Computed values

a mean-field microkinetic model on r2SCAN+rVV10//rev-vdW-DF2 (worse than guessing on published processes) predicts that thermal ALD Cu from Cu(hfac)(COD) with subsequent Al(CH3)3 exposures on Cu(111) (doses: 10 Pa for 2 s then 100 Pa for 10 s, with 5 s purges, cod: 1,5-cyclooctadiene, hfac: hexafluoroacetylacetonate) (remark: this model missed its lab check; the precursor already loosens a ligand as it lands; the model has no sink for the precursor's carbon, so any that stays limits growth; the cycles deposit an excess of the co-reactant's metal, off the film's composition, with solid C favoured; the co-reactant alone keeps depositing its own metal) has a net Cu growth per cycle (400 °C) of 4.5 atoms/nm².